Computed values

| crystal | symmetry | system | theory | result | lab value |
|---|---|---|---|---|---|
| AgSc₁₅O₁₆(SeO₃)₈ | P1 | - | r2SCAN | incompressibility 91 GPa | - |
| Cs₂K₂MgIn₂As₄ | Pban | - | r2SCAN+rVV10 | formation energy -0.7 eV/atom | - |
| Cu₂GeS₃ (copper germanium sulfide) | Imm2 | - | r2SCAN | mean atomic volume 18 Å^3/atom | - |
| MoCoGa | F4̄3m | - | r2SCAN | net magnetic moment μ 0.0 μB/atom | - |
| CsLaZnTe3 | Cmcm | - | r2SCAN+rVV10 | calculated VBM–CBM gap 1.9 eV | band gap = 2.12 eV (orthorhombic, approximate) |
| Mg₃Mn(BF₄)₈ | C2/m | - | HSE06 | calculated VBM–CBM gap 7.5 eV | - |
| CaIrAs | Pnma | neutral Ca vacancy | r2SCAN | total magnetic moment difference (cell with one vacancy minus perfect cell) 0.00 μ_B | - |
| (0001) ThNH surface | R3̄m | - | r2SCAN | ionization energy 4.3 eV | - |
| ThRu₂B₂ | Fddd | - | r2SCAN | mass density 10.18 g cm⁻³; energy relative to competing phases -53 meV per atom; cohesive energy per atom 6.81 eV/atom; DOS at E_F 0.28 per eV per atom | - |
| RaSi5PN9 | Cm | - | r2SCAN | shear modulus 116 GPa; E-modulus 289 GPa | - |
| Mg₅Zn₂As₂Te₄ | P3̄m1 | - | r2SCAN+rVV10 | formation energy -0.8 eV/atom | - |
| CaSnSe₂ | I4₁/amd | - | r2SCAN+rVV10 | mass density 4.95 g cm⁻³; energy relative to competing phases 40 meV per atom; cohesive energy per atom 4.14 eV/atom | - |
| (210) LaB₂C surface | Pmma | - | r2SCAN | surface energy γ 0.7 J m-2 | - |
| YPaO₄ | I4₁/amd | - | r2SCAN | high-frequency dielectric constant ε_∞ (r2SCAN) 5.01 | - |
| Sc₃CrC₃ | Cmcm | - | r2SCAN | incompressibility 150 GPa | - |
| (110) Zr₄As₃ surface | I4̄3d | - | r2SCAN | workfunction 3.0 eV | - |
| Li₇AlNb₂O₁₀ | P2/c | - | HSE06 | calculated VBM–CBM gap 4.4 eV | - |
| rhombohedral calcium uranate | - | - | r2SCAN | mass density 7.44 g cm⁻³; energy relative to competing phases -121 meV per atom; cohesive energy per atom 6.63 eV/atom | density = 7.45 g/cm³ |
| AlGeTe | R3̄m | - | HSE06 | calculated min. direct gap 1.08 eV; calculated band gap including spin-orbit coupling 1.02 eV | - |
| CoTcSi14N32 | P-1 | - | r2SCAN | mean atomic volume 8 Å^3/atom | - |
| Sc₃CoC₄ | Immm | - | r2SCAN | shear modulus 132 GPa; E-modulus 318 GPa | - |
| W2O3 | R-3c | - | r2SCAN+U | formation energy -1.6 eV/atom | - |
| IrAlGe | F4̄3m | - | r2SCAN | net magnetic moment μ 0.0 μB/atom | - |
| Cs3Zr7BCl20 | R-3c | neutral Cl vacancy, Cl-rich | r2SCAN+rVV10 | ΔE_f 3.8 eV | - |
| Ca₄ScIr₂ICl | I4/mcm | - | r2SCAN | net magnetic moment μ 0.0 μB/atom | - |
| WMoSe₂S₂ | P6̄m2 | - | DD-RSH-CAM with spin-orbit coupling | calculated excess of the smallest direct bandgap over the fundamental bandgap at the DD-RSH-CAM level 0.08 eV | - |
| La₂O₂(CO₃) (lanthanum oxycarbonate) | C2/c | - | G0W0@r2SCAN | calculated electronic energy gap E_g in the G0W0 approximation 6.49 eV | - |
| K3MoO5 | P4/nmm | (101) surface, on: anion | r2SCAN+U | CH₃ adsorption energy at an anion site -1.35 eV | - |
| (100) Hf₂SnO₅ surface | P2₁/c | - | r2SCAN | ionization energy 5.8 eV | - |
| Y₃CuSb₃ | P3m1 | - | r2SCAN | net magnetic moment μ 0.0 μB/atom | - |
| Cs₆Ta₃Ni₃Zn₄As₁₀ | P4̄m2 | - | r2SCAN+rVV10 | mean atomic volume 27 Å^3/atom | - |
| Mg₁₂Zn₃GaSe₁₆ | R3m | - | HSEsol | formation energy -1.2 eV/atom | - |